Simulation summary

CaPdGaGe [R3m]
functional: GGA-PBEsol
remark: without LO-TO splitting
highest zone-center phonon frequency: 223 cm-1

Nb2WCN2 [Amm2], +3% shear strain between [010] and [001]
functional: GGA-PBEsol
remark: without LO-TO splitting
highest zone-center phonon frequency: 638 cm-1

In3Al3P5As [Cm]
functional: GGA-PBEsol
remark: without LO-TO splitting
highest zone-center phonon frequency: 430 cm-1

TaVMoRu [P4mm], biaxially strained by +1% in the (100) plane
functional: GGA-PBEsol
remark: without LO-TO splitting
highest zone-center phonon frequency: 298 cm-1

Al2GeS [I-42d], -1% biaxial strain in the (110) plane
functional: r²SCAN
remark: without LO-TO splitting
highest zone-center phonon frequency: 405 cm-1

CoNi2Ga [P4/mmm], -3% uniaxial strain along [001], other dimensions held
functional: MACE-MPA-0 (machine-learned potential)
remark: without LO-TO splitting
highest zone-center phonon frequency: 267 cm-1

MgSnTe2 [R-3m]
functional: MACE-MPA-0 (machine-learned potential)
remark: without LO-TO splitting
highest zone-center phonon frequency: 188 cm-1

ordered In0.625Al0.375As [Cm]
functional: MACE-MPA-0 (machine-learned potential)
remark: without LO-TO splitting
highest zone-center phonon frequency: 334 cm-1

Hf2TiRu3Fe3Ge3 [Imm2]
functional: GGA-PBEsol
remark: without LO-TO splitting
highest zone-center phonon frequency: 285 cm-1

Ga2AlN3 [I-4m2], -0.8% uniaxial strain along [110]
functional: GGA-PBEsol
remark: without LO-TO splitting
highest zone-center phonon frequency: 737 cm-1

Ca4N2ClI [P-6m2], under 8 GPa pressure
functional: r²SCAN
remark: without LO-TO splitting
highest zone-center phonon frequency: 542 cm-1

B2AsN [P-4m2], (001) in-plane biaxial strain of +1.5%, no out-of-plane cell relaxation
functional: GFN1-xTB (tight binding)
remark: without LO-TO splitting
highest zone-center phonon frequency: 834 cm-1

Na2Tl3Br5 [C2/m]
functional: GGA-PBEsol
remark: without LO-TO splitting
highest zone-center phonon frequency: 150 cm-1

NiCoGa2 [P4/mmm]
functional: HSE
remark: without LO-TO splitting
highest zone-center phonon frequency: 241 cm-1

Rb2TlI3 [Immm], -0.75% biaxial strain in the (001) plane
functional: HISS+SOC
remark: without LO-TO splitting
highest zone-center phonon frequency: 90 cm-1

GeS2 [I-42d], biaxially strained by +2.4% in the (110) plane
functional: MACE-MPA-0 (machine-learned potential)
remark: without LO-TO splitting
highest zone-center phonon frequency: 348 cm-1